Computed values

According to DFT-r2SCAN, IrCu2O3 (space group C2/m) has an E_f of -0.63 eV atom⁻¹.
According to r2SCAN+rVV10, In2Cs3B4N4 (space group P3m1) has an E_f of -0.90 eV atom⁻¹.